monoclinic ordered Ca2Pd2Zn0.5Hg0.5 in C2/m; PBEsol; volume: 21.3 Å³/atom
tetragonal BaLi2Te2 in I4/mmm; PBEsol+D3; volume: 27.1 Å³/atom
monoclinic HgAg2SiSTe3 in Cm; B3LYP; volume: 32.1 Å³/atom
rhombohedral FeFrF6 in R-3m; HSE06 (remark: doubtful: two programs disagree under PBEsol); volume: 19.2 Å³/atom